Simulation summary

According to r²SCAN, Ba$_{2}$IrO$_{4}$ (space group I4$_{1}$/acd, No. 142) has an incompressibility K of 117 GPa.

At the r²SCAN level, Zr$_{4}$Cu$_{3}$Au (space group Pmm2, No. 25) shows an incompressibility K of 126 GPa.

At the r²SCAN level, Ba2MoO5 (space group Pna21) shows an incompressibility K of 63.0 GPa.

According to r²SCAN, Li$_{2}$Ta$_{2}$O$_{3}$F$_{6}$ (space group P3$_{1}$21, No. 152) has an incompressibility K of 47.3 GPa.

At the r²SCAN level, Ba$_{7}$In$_{10}$ (space group R$\bar{3}$m, No. 166) shows an incompressibility K of 29.5 GPa.

According to r²SCAN, Zr$_{2}$C (space group P$\bar{3}$m1, No. 164) has an incompressibility K of 118 GPa.

At the r²SCAN level, AgRh$_{5}$Se$_{8}$ (space group F$\bar{4}$3m, No. 216) shows an incompressibility K of 95.1 GPa.

At the r²SCAN level, AgZr2(PO4)3 (space group R-3c) shows an incompressibility K of 117 GPa.

At the r²SCAN level, Ti$_{5}$Sn (space group Cmmm, No. 65) shows an incompressibility K of 110 GPa.

At the r2SCAN+rVV10 level, Ba$_{4}$BiP$_{2}$ (space group I$\bar{4}$2d, No. 122) shows an incompressibility K of 31.3 GPa.

According to r²SCAN, YNi4Au8 (space group I4/mmm) has an incompressibility K of 139 GPa.

At the r2SCAN+rVV10 level, monoclinic C7H6AgN5 (space group P21/c) shows an incompressibility K of 19.2 GPa.

At the r2SCAN+U level, BaTbMn2O5 (space group P4/nmm) shows an incompressibility K of 123 GPa.

Experimentally, CaCO3 (calcite, R-3c) has a bulk modulus of 73.2 GPa. According to r²SCAN, vaterite CaCO3 (space group C2/c) has an incompressibility K of 66.9 GPa.

At the r²SCAN level, Ni$_{3}$In$_{2}$Te$_{2}$ (space group R$\bar{3}$m, No. 166) shows an incompressibility K of 67.4 GPa.

According to r²SCAN, ZrPdAs (space group P$\bar{6}$2m, No. 189) has an incompressibility K of 152 GPa.

At the r²SCAN level, ZrTi6Sn6 (space group P6/mmm) shows an incompressibility K of 98.5 GPa.

According to r²SCAN, Ba2SnO2Se2 (space group I4/mmm) has an incompressibility K of 51.4 GPa.

According to r2SCAN+rVV10, Y$_{7}$RhBr$_{12}$ (space group R$\bar{3}$, No. 148) has an incompressibility K of 17.9 GPa.

At the r²SCAN level, LaTaAsO (space group P4/nmm, No. 129) shows an incompressibility K of 99.3 GPa.

At the r2SCAN+rVV10 level, Sr$_{4}$ZnGa (space group P4/mmm, No. 123) shows an incompressibility K of 21.0 GPa.

According to r²SCAN, cubic Ag1 N1 Ni3 (space group Pm-3m) has an incompressibility K of 208 GPa.

At the r2SCAN+rVV10 level, SrCaNi (space group P2$_{1}$/m, No. 11) shows an incompressibility K of 10.2 GPa.

At the r2SCAN+rVV10 level, ScTaS$_{4}$ (space group C2/m, No. 12) shows an incompressibility K of 30.5 GPa.